Calculated properties

## Fe3 Ni3 O8 (Imm2), uniaxial strain ∥ [001]: +1.6%
DFT-LDA results
remark: doubtful
magnetic moment per atom: 0.43 μB per atom